{"formula": "Ni4Ge3Te", "sg": "Pmm2", "xc": "r²SCAN", "imaginary part of the interband dielectric function at 3 eV": 11, "imaginary part of the interband dielectric function at 5 eV": 8.6}